At the DFT-PBEsol level, SiO2 (Cc) (remark: doubtful) shows a hole mass (harmonic mean over directions) of 2.513 m_e. According to PET-MAD-S 1.6 (machine-learned potential), Y2ZrIr3 (P4/mmm) (+2% biaxial strain in the (001) plane) has an energy relative to the unstrained cell of 6.175 meV/atom and a mean in-plane stress, positive in tension of 2.277 GPa. At the DFT-PBEsol level, NbV3Mo2Si2 (Pmm2) (+0.5% uniaxial strain along [010]) shows a density of states within about 0.2 eV of the Fermi level of 0.683 states/eV per atom, an energy relative to the unstrained cell of 0.423 meV/atom and a uniaxial stress, positive in tension of 1.825 GPa. At the SOGGA11 level, ZrMgS2 (P6_3/mmc) (remark: doubtful: the gap is so narrow that the bands may be inverted) shows a hole mass (harmonic mean over directions) of 0.367 m_e.